We ran r²SCAN on Cu$_{2}$Cd$_{2}$Zn$_{2}$GeS$_{7}$ [No. 44] and found that its calculated least direct gap is 0.17 eV.

When Cs$_{2}$CdTe$_{2}$ [No. 72] is calculated with HSE, the calculated least direct gap is 2.87 eV and the calculated band gap with spin-orbit coupling is 2.60 eV.

When Rb2MgBr2Cl2 [I4/mmm] is calculated with HSE, the calculated least direct gap is 5.67 eV.

When ZnSnP2 [P-4m2] is calculated with HSE, the calculated least direct gap is 1.40 eV. In experiments on ZnSnP2 (I-42d), the band gap is 1.66 eV.

When KSiF$_{5}$ [No. 8] is calculated with HSE, the calculated least direct gap is 7.93 eV.

When La3Sc2Al3O12 [Ia-3d] is calculated with HSE, the calculated least direct gap is 5.32 eV.

When BaSrBe$_{4}$N$_{4}$ [No. 140] is calculated with HSE, the calculated least direct gap is 2.18 eV and the calculated band gap with spin-orbit coupling is 2.16 eV.

We ran r²SCAN on CrGe2 [P6222] (no spin) and found that its calculated least direct gap is 0.47 eV.